DFT results

tetragonal Mn$_{3}$Fe$_{2}$Ni (space group I4/mmm, tetragonal)
functional: SevenNet-l3i5 (machine-learned potential)
compression modulus: 106 GPa

trigonal Ir$_{2}$CoPdSi$_{2}$ (space group P3m1, trigonal)
functional: HSE06
density of electronic states g(E) within roughly 0.4 eV on either side of the Fermi level: 0.281 states/eV per atom
spin polarization ratio near the Fermi energy: -3.47 %
maximum spin magnetic moment on a single atom: 2.242 μ_B

orthorhombic CaSn$_{3}$Zn$_{2}$O$_{6}$ (space group Cmm2, orthorhombic)
functional: vdW-DF-cx
remark: doubtful: it includes the strain energy of another functional's geometry
formation energy from the elements: -1.49 eV per atom

trigonal LiCuVF$_{6}$ (space group P312, trigonal)
functional: CHGNet 0.3.0 (machine-learned potential)
compression modulus: 76 GPa

trigonal Ga$_{4}$AlBAs$_{6}$ (space group P3m1, trigonal), biaxially strained by +2% in the (11$\bar{2}$0) plane
functional: r2SCAN
V/N: 21.9 A^3/atom

trigonal RbKPb$_{2}$Bi$_{2}$ (space group P3m1, trigonal)
functional: PET-MAD-S 1.6 (machine-learned potential)
lowest ω$_{opt}$(Γ) (< 0 if imaginary): 26.40 cm^-1

TaMoCo5Ni (space group P4/mmm)
functional: r²SCAN+rVV10
computed E$_{gap}$: 0.00 eV

tetragonal VSn$_{2}$O$_{6}$ (space group P4$_{2}$/mnm, tetragonal), with the lattice vectors of MoSn$_{2}$O$_{6}$
functional: r2SCAN
mean nearest-neighbour distance: 1.999 angstrom
average nearest-neighbor distance at the 6-coordinate V site: 1.977 angstrom

K5HBr4 (space group R-3m)
functional: PET-MAD-S 1.6 (machine-learned potential)
remark: without LO-TO splitting
highest Γ-point phonon frequency: 592 cm^-1

orthorhombic ordered Hg$_{0.75}$Zn$_{0.25}$S (space group Amm2, orthorhombic)
functional: SOGGA11
compression modulus: 43 GPa

KIrS2 (space group P-3m1)
functional: HSE06
V/N: 20.2 A^3/atom

tetragonal KLiZnTe$_{2}$ (space group I$\bar{4}$m2, tetragonal)
functional: WC
electron effective mass: 0.17 m_0